When Ir₃ZnGa₂ (P4/mmm) is calculated with optB88-vdW, the density of states within about 0.2 eV of the Fermi level is 0.192 states/eV per atom.
When MgHg₃TeSe₃ (Cm) is calculated with TASK, the computed band gap is 0.98 eV.
We ran PBEsol on V₄Mo₃ (R3̄m) and found that its density of states within about 0.2 eV of the Fermi level is 0.846 states/eV per atom, its shear modulus (Hill average) is 68.82 GPa, its Young's modulus (Hill average) is 188.0 GPa, its elastic constant C11 is 318.2 GPa, its elastic constant C12 is 183.2 GPa and its elastic constant C13 is 198.2 GPa.
When CsLiPtF₆ (P312) is calculated with PET-OMAD-S (machine-learned potential), the volume is 17.7 Å³ per atom.